{"formula": "tetragonal W4Cu", "sg": "I4/m, #87", "xc": "LDA", "remark": "doubtful: the average over energy may be far from the value at the Fermi level itself, and can even change the other way", "near-Fermi-level density of states (DOS, window half-width ≈ 0.2 eV) [states/eV per atom]": 0.726}
{"formula": "trigonal TiNbP2", "sg": "P-3m1, #164", "case": "keeping the TiWP2 lattice", "xc": "r²SCAN", "min. optical phonon freq. at Γ (imag. as negative) [cm^-1]": 223.2, "ab-plane electron-phonon resistivity at room temperature [μΩ-cm]": 25.94, "phonon-limited resistivity along the c axis at room temperature [μΩ-cm]": 26.49, "electron-phonon coupling constant λ": 0.383, "mean free path of electrons at room temperature [nm]": 5.022}